Calculated properties

formula; method; threshold voltage [V]; log10 of the gate leakage [A/cm²]; channel charge [10¹²/cm²]; effective work function [eV]; work of separation [J/m²]
TiN on 2.4 nm HfO2 and 0.7 nm SiO2, cap plane with 1 Al and 2 Zr, oxygen plane with 3 vacant, contact plane with 4 vacant; PBE; 0.215; -6.21; 6.68; 4.43; 8.91